formula	space group	case	functional	remark	result
Ag3Al2Cu3	P-62m	-	BEEF-vdW	-	electronic DOS in a window of about ±0.2 eV centered on the Fermi energy 0.229 states/eV per atom
Nb3Se2Ta	P4mm	ε_biax = -3% in the (001) plane	vdW-DF-cx	-	electronic DOS in a window of about ±0.2 eV centered on the Fermi energy 0.770 states/eV per atom; strain energy Es 35.06 meV per atom; average of the two in-plane principal stresses (tension taken as positive) -9.516 GPa
AgAlMgNi	F-43m	-	DFT-HSE06	-	electronic DOS in a window of about ±0.2 eV centered on the Fermi energy 0.283 states/eV per atom; Fermi-surface average of vF 11.53 10⁵ m/s; G_VRH 39.56 GPa; Hill-averaged Young's modulus 105.3 GPa; elastic stiffness constant C11 135.1 GPa; elastic stiffness constant C12 88.64 GPa
Co7Ti	Fm-3m	at the lattice parameters of TiRh7	PBEsol+SOC	doubtful	electronic DOS in a window of about ±0.2 eV centered on the Fermi energy 1.341 states/eV per atom; largest local spin magnetic moment μ_spin 1.979 μB; magnitude of the largest atomic orbital magnetic moment 0.115 μB
YScAuAg	P4mm	-	DFT-HSE06	-	electronic DOS in a window of about ±0.2 eV centered on the Fermi energy 0.554 states/eV per atom; Fermi-surface average of vF 5.622 10⁵ m/s
ScNiCoIn	F-43m	-	DFT (LDA)	-	electronic DOS in a window of about ±0.2 eV centered on the Fermi energy 0.856 states/eV per atom; Fermi-surface average of vF 3.287 10⁵ m/s; largest local spin magnetic moment μ_spin 0.000 μB; spin polarization around the Fermi energy -3.44 %
B2Co2Ta	I4/mmm	ε_biax = -0.75% in the (110) plane	DFT-r2SCAN	-	electronic DOS in a window of about ±0.2 eV centered on the Fermi energy 0.481 states/eV per atom; strain energy Es 2.397 meV per atom; average of the two in-plane principal stresses (tension taken as positive) -5.528 GPa
C4GeSi3Sn2	P3m1	+1% axial strain in the [11-20] direction	DFT-PBEsol	-	electronic DOS in a window of about ±0.2 eV centered on the Fermi energy 0.109 states/eV per atom; strain energy Es 0.995 meV per atom; uniaxial stress (+ tensile, − compressive) 2.243 GPa
LaRuSi3	I4mm	-	mBEEF	-	electronic DOS in a window of about ±0.2 eV centered on the Fermi energy 0.364 states/eV per atom
SiV2	I4/mcm	-	HSE03	-	electronic DOS in a window of about ±0.2 eV centered on the Fermi energy 0.722 states/eV per atom; G_VRH 98.00 GPa; Hill-averaged Young's modulus 253.8 GPa; elastic stiffness constant C11 313.8 GPa; elastic stiffness constant C12 203.5 GPa; elastic stiffness constant C13 116.4 GPa
Ba3CoO6	C2/m	at the lattice parameters of Ba3IrO6	optPBE-vdW	-	electronic DOS in a window of about ±0.2 eV centered on the Fermi energy 0.816 states/eV per atom; spin polarization around the Fermi energy -98.22 %; largest local spin magnetic moment μ_spin 1.485 μB
Be2Ta3	P4/mbm	-	DFT-r2SCAN	-	electronic DOS in a window of about ±0.2 eV centered on the Fermi energy 0.745 states/eV per atom
AgMo3	P2/m	-	WC	-	electronic DOS in a window of about ±0.2 eV centered on the Fermi energy 0.811 states/eV per atom; Fermi-surface average of vF 3.867 10⁵ m/s
TiNbMoN3	Cm	-	BLYP	-	electronic DOS in a window of about ±0.2 eV centered on the Fermi energy 0.200 states/eV per atom
CaYPt2	P4/mmm	-1.5% uniaxial strain along [001]	DFT (LDA)	-	electronic DOS in a window of about ±0.2 eV centered on the Fermi energy 0.396 states/eV per atom; Fermi-surface average of vF 7.464 10⁵ m/s; strain energy Es 1.224 meV per atom; uniaxial stress (+ tensile, − compressive) -1.229 GPa
As2LuMg2	P-3m1	-	DFT (LDA)	-	electronic DOS in a window of about ±0.2 eV centered on the Fermi energy 0.324 states/eV per atom
CuNiTe	P4/nmm	-	r²SCAN+rVV10	-	electronic DOS in a window of about ±0.2 eV centered on the Fermi energy 0.461 states/eV per atom
Mg2NbPd3	P4/mmm	-	optB86b-vdW	-	electronic DOS in a window of about ±0.2 eV centered on the Fermi energy 0.413 states/eV per atom; G_VRH 58.47 GPa; Hill-averaged Young's modulus 152.3 GPa; elastic stiffness constant C11 219.5 GPa; elastic stiffness constant C12 67.93 GPa; elastic stiffness constant C13 107.3 GPa
GeRu6Si2	P-6	-	BEEF-vdW	-	electronic DOS in a window of about ±0.2 eV centered on the Fermi energy 0.796 states/eV per atom
β-Sn	I41/amd	-	TM	-	electronic DOS in a window of about ±0.2 eV centered on the Fermi energy 0.442 states/eV per atom; Fermi-surface average of vF 13.09 10⁵ m/s
Pd2GaAl2	P-3m1	-	TM	-	electronic DOS in a window of about ±0.2 eV centered on the Fermi energy 0.240 states/eV per atom
CoGaF6	R-3	-	SCAN+rVV10	-	electronic DOS in a window of about ±0.2 eV centered on the Fermi energy 0.646 states/eV per atom; spin polarization around the Fermi energy -100 %; largest local spin magnetic moment μ_spin 3.248 μB
D022 tantalum trialuminide	-	-	TM	-	electronic DOS in a window of about ±0.2 eV centered on the Fermi energy 0.168 states/eV per atom; Fermi-surface average of vF 3.365 10⁵ m/s
CN3VW3	P-6m2	-	SCAN	-	electronic DOS in a window of about ±0.2 eV centered on the Fermi energy 0.423 states/eV per atom
AgNiP	I4/mmm	-	WC	-	electronic DOS in a window of about ±0.2 eV centered on the Fermi energy 0.642 states/eV per atom
CGeSiSn	P3m1	-	LAK	-	electronic DOS in a window of about ±0.2 eV centered on the Fermi energy 0.021 states/eV per atom
Pt2AuMg3	P4/mmm	at 3 GPa	DFT-HSE06	-	electronic DOS in a window of about ±0.2 eV centered on the Fermi energy 0.211 states/eV per atom
AlB2-type scandium diboride	P6/mmm	ε_biax = +0.8% in the (0001) plane	DFT (LDA)	-	electronic DOS in a window of about ±0.2 eV centered on the Fermi energy 0.304 states/eV per atom; Fermi-surface average of vF 6.035 10⁵ m/s; strain energy Es 2.146 meV per atom; average of the two in-plane principal stresses (tension taken as positive) 4.365 GPa
Au2InPd	I-4m2	-	r²SCAN+rVV10	-	electronic DOS in a window of about ±0.2 eV centered on the Fermi energy 0.369 states/eV per atom
C2NbTa2W	P3m1	-	rSCAN	-	electronic DOS in a window of about ±0.2 eV centered on the Fermi energy 0.310 states/eV per atom
CoFeSiTa	F-43m	-	WC	-	electronic DOS in a window of about ±0.2 eV centered on the Fermi energy 0.270 states/eV per atom; Fermi-surface average of vF 2.635 10⁵ m/s; spin polarization around the Fermi energy 91.12 %; largest local spin magnetic moment μ_spin 1.078 μB
Zr2AgZn	P4/mmm	-	mBEEF	-	electronic DOS in a window of about ±0.2 eV centered on the Fermi energy 0.974 states/eV per atom; Fermi-surface average of vF 3.559 10⁵ m/s